First-principles data

Formula	Case	Method	Remark	Result
substitutional F on the O site in amorphous Ga-Zn-O (Ga:Zn = 2:1)	at an O site with original bond lengths of 1.84 and 1.88 Å (Ga–O) and 1.96 Å (Zn–O), EF at the CBM, relative to ½F2 and ½O2	hybrid DFT (HSE06)	a learned potential made the glass; not checked against measurements; one site in one model; includes a lasting rearrangement of the glass	formation energy in charge state +1 -0.45 eV
PH on Al/Ru-terminated RuAl(110)	-	RPBE//rev-vdW-DF2	the same calculation in rev-vdW-DF2 missed its lab check	formation energy referenced to gas-phase PH3 and H2 -1.30 eV
HCO* on CH2CHCH2-precovered Mo(321), 2.7 CH2CHCH2 nm⁻²	1.11 nm² of surface per periodic cell	optB88-vdW//rev-vdW-DF2	the same calculation in rev-vdW-DF2 missed its lab check on clean surfaces	reaction energy to form it from the gases CH4, H2O and H2 0.35 eV; change in E_ads with respect to the pristine surface (positive = less strongly bound) 0.19 eV
vacancy on the Si sublattice near the nitrided SiO2/4H-SiC interface on the polar faces	1.3 Å into the 4H-SiC from interface 2, the C face, (000-1), of 4H-SiC against nitrided SiO2, at a site bonded to 2 C + 2 N, Fermi level at the VBM of 4H-SiC, against Si	HISS	one site in one model; includes a wider rearrangement of the stack; not checked against measurements	defect formation energy in charge state 0 5.06 eV; defect formation energy in charge state -1 7.50 eV; defect formation energy in charge state -2 10.97 eV
Rh(cyclo[CCHCHCHCH])(CO)2/Rh(100)	-	r2SCAN+rVV10//rev-vdW-DF2	the same calculation in rev-vdW-DF2 missed its lab check; an adsorbate's ring lies on the surface, and has nearly left its metal	formation energy ΔEf with respect to solid rhodium and gaseous CH4, H2O and H2 6.68 eV
SiH2CH3 adsorbed on Pt(111)	-	RPBE//rev-vdW-DF2	the same calculation in rev-vdW-DF2 missed its lab check	reaction energy to form it from the gases CH4, SiH4 and H2 -0.39 eV
an O vacancy holding one H in amorphous In-Si oxide (In:Si = 5:1)	mean over sites, Fermi level at the conduction band minimum, against ½O2 and ½H2	hybrid DFT (HSE06)	a learned potential made the glass; not checked against measurements	formation energy in charge state +1 2.93 eV
atomic tungsten adsorbed on the Si-terminated (112) surface of tetragonal WSi2 with 12.1 preadsorbed silicon atoms per nm²	1.24 nm² of surface per periodic cell	optB88-vdW//rev-vdW-DF2	the same calculation in rev-vdW-DF2 missed its lab check on clean surfaces; the surface itself rearranges; the layer rearranges into a higher form than its reference, and a lower one may exist	E_f vs. bulk W 0.15 eV; change in E_ads with respect to the pristine surface (positive = less strongly bound) -1.29 eV
N_O near the a-HfO2/a-In3GaZn2O8 interface	0.5 Å into the amorphous HfO2 from interface 1, at a site bonded to 2 Hf + 1 In + 1 Zn, Fermi level at the VBM of amorphous In3GaZn2O8, against N2 molecules and O2 molecules	hybrid DFT (HSE06)	one site in one model; not checked against measurements	defect formation energy in charge state 0 5.22 eV; defect formation energy in charge state -1 6.05 eV
SiBrI2 adsorbed on the Si-terminated Mo5Si3(110) surface	-	rev-vdW-DF2	this method missed its lab check	E_f (vs. HBr(g), SiH4(g), HI(g), H2(g)) -3.92 eV
Ir(CO) adsorbed on Al/Ir-terminated IrAl(110) precovered with 6.8 Al(CH3) per nm²	1.02 nm² cell	rev-vdW-DF2	this method missed its lab check on clean surfaces	formation energy ΔEf with respect to solid iridium and gaseous CH4, H2O and H2 -0.25 eV; change in E_ads with respect to the pristine surface (positive = less strongly bound) -2.35 eV
Ga vacancy near the Al2O3/As-terminated In0.5Ga0.5As(001) interface	2.4 Å into the In0.5Ga0.5As from interface 1, the upper As-terminated (001) face of In0.5Ga0.5As against Al2O3, at a site bonded to 4 As, Fermi level at the VBM of In0.5Ga0.5As, against α-Ga	HISS	one site in one model; includes a wider rearrangement of the stack; the carrier is trapped on other atoms nearby; not converged with the cell's size; a hybrid's energy for a metal is a doubtful reference; not checked against measurements	defect formation energy in charge state -2 3.43 eV
F on O's site in amorphous In-Ga-Zn oxide (In:Ga:Zn = 2:3:1)	at an O site originally bonded to Ga at 1.86 Å, Ga at 2.06 Å, In at 2.20 Å, In at 2.23 Å, Fermi level at the conduction band minimum, against ½F2 and ½O2	hybrid DFT (HSE06)	a learned potential made the glass; not checked against measurements; one site in one model	formation energy in charge state +1 -0.02 eV
interstitial oxygen in amorphous indium zinc oxide (In:Zn = 2:1)	site average, EF at the conduction-band edge, referenced to ½O2	HSE06 (relaxed in HSE06)	a learned potential made the glass; not checked against measurements, and a related check on crystals missed	formation energy in charge state -2 -0.52 eV
SiH3SiH2 adsorbed on Co/Si-terminated CoSi(100) precovered with 13.7 Si per nm²	1.17 nm² cell	rev-vdW-DF2	this method missed its lab check on clean surfaces	formation energy referenced to gas-phase SiH4 and H2 -0.87 eV; change in E_ads with respect to the pristine surface (positive = less strongly bound) 1.57 eV
interstitial-type O defect near the boundary of non-crystalline Al2O3 on non-crystalline InGaZn4O7	4.4 Å into the amorphous Al2O3 from interface 1, bonded to 3 Al at charge +2, bonded to 4 Al at charge -2, Fermi level at the VBM of amorphous InGaZn4O7, against O2 molecules	DFT (r2SCAN)	one site in one model; not checked against measurements	defect formation energy in charge state -2 1.94 eV
interstitial O near the interface of amorphous HfO2 on monolayer MoS2	0.4 Å into the monolayer MoS2 from interface 1, bonded to 3 Hf at charge +1, bonded to 3 Hf at charge -2, Fermi level at the VBM of monolayer MoS2, against O2 molecules	r2SCAN+rVV10	one site in one model; the defect moves or rebonds away from this site; its depth differs with its charge; not checked against measurements	defect formation energy in charge state +1 0.13 eV
CH2CCHCCH2 adsorbed on Al/Cu-terminated η2-CuAl(001) (axes b < c < a)	-	RPBE//rev-vdW-DF2	the same calculation in rev-vdW-DF2 missed its lab check	formation energy referenced to gas-phase CH4 and H2 7.00 eV
CH3CHC adsorbed on Ir(100)	-	rev-vdW-DF2	this method missed its lab check	formation energy referenced to gas-phase CH4 and H2 1.74 eV
Ti(CH3NCH2)(N(CH3)2)Cl2 adsorbed on Si-terminated C49-TiSi2(021) (axes a < c < b)	-	rev-vdW-DF2	this method missed its lab check	ΔEf (vs. Ti(s), CH4(g), NH3(g), HCl(g), H2(g)) -1.48 eV
CH on Al/Sc-terminated Al3Sc(111) with 12.1 preadsorbed N atoms/nm²	1.16 nm² of surface per periodic cell	optB88-vdW//rev-vdW-DF2	the same calculation in rev-vdW-DF2 missed its lab check on clean surfaces; the surface itself rearranges; the layer rearranges into a higher form than its reference, and a lower one may exist; the layer has a lower arrangement that the search missed; may include a further rebuilding of the surface	formation energy referenced to gas-phase CH4 and H2 -0.17 eV; change in E_ads with respect to the pristine surface (positive = less strongly bound) -1.38 eV
Ta_Hf near the a-HfO2/a-InGaZn4O7 interface	0.8 Å into the amorphous HfO2 from interface 1, at a site bonded to 5 O, Fermi level at the VBM of amorphous InGaZn4O7, against bcc Ta and hcp Hf	HISS	one site in one model; includes a wider rearrangement of the stack; a hybrid's energy for a metal is a doubtful reference; not checked against measurements	defect formation energy in charge state +1 -2.51 eV
CH3NH adsorbed on the Al-terminated Ni2Al3(10-11) surface	-	RPBE//rev-vdW-DF2	the same calculation in rev-vdW-DF2 missed its lab check	reaction energy to form it from the gases CH4, NH3 and H2 -0.09 eV
CHCC adsorbed on Al/Cu-terminated θ-CuAl2 (101) slab	-	RPBE//rev-vdW-DF2	the same calculation in rev-vdW-DF2 missed its lab check; the surface itself rearranges	formation energy referenced to gas-phase CH4 and H2 5.82 eV